Within r²SCAN, PdAu2In (space group F-43m) is found to have a volumetric mass density of 14.57 g/cm3, a nearest-neighbor distance averaged over all atoms of 2.834 Å, an a of 6.545 Å and a shortest Au–X distance (X any atom) of 2.834 Å.
hexagonal Pd2Ge (space group P-62m) (+1% biaxial strain in the (0001) plane) was studied in SevenNet-l3i5 (machine-learned potential), where its V/N equals 15.5 Å3/atom.
KSeAsS (space group Cc) was studied in HSE06, where its E_f equals -0.71 eV atom⁻¹.
Within PBEsol, ZnHfN2 (space group I41/amd) is found to have a hole effective mass (harmonic mean over directions) of 0.560 m_e, an isotropic shear modulus μ (Hill approximation) of 98.20 GPa, an aggregate Young's modulus Y (VRH) of 251.7 GPa, an E − E(P3m1) of 61.31 meV per atom, a VRH Poisson's ratio of 0.282 and a longitudinal acoustic velocity (polycrystalline average) of 5.664 km s⁻¹.
Hg2SeTe (space group #156) (+2.25% uniaxial strain along [1-100]) was studied in r²SCAN, where its a equals 4.574 Å, its lattice constant c equals 14.70 Å, its volumetric mass density equals 7.712 g/cm3, its nearest-neighbor distance averaged over all atoms equals 2.739 Å, its d_min(Se–first shell) equals 2.678 Å and its maximum first-shell Se–neighbour separation r_max equals 2.758 Å.
Within HSE03, Al3BN2P2 (space group #8) is found to have a theoretical E_g (direct) of 1.001 eV and a hole effective mass (harmonic mean over directions) of 0.385 m_e.
Within LDA+SOC, YKFr2I6 (space group #225) is found to have a single-crystal elastic constant C44 of 0.63 GPa and a VRH Poisson's ratio of 0.380.
Within r²SCAN, MoNbB2 (space group #38) is found to have a volumetric mass density of 8.071 g/cm3, a nearest-neighbor distance averaged over all atoms of 2.111 Å, an a of 3.119 Å, a unit-cell parameter b of 3.227 Å, a lattice constant c of 8.606 Å and an average Nb-site bond length (7 nearest neighbors) of 2.402 Å.
AlCd2AgSe4 (space group #121) was studied in OFR2, where its theoretical bandgap equals 0.98 eV.
Ni2ZrB2 (space group #139) was studied in r²SCAN, where its c-axis resistivity–mean free path product equals 6.717 10⁻¹⁶ Ω m².
Within r²SCAN+SOC, In2AlN2Sb (space group P3m1) is found to have an E_f of -0.17 eV atom⁻¹.
Within HSE06, Mo2TaTi (space group #216) is found to have a bulk modulus of 219 GPa.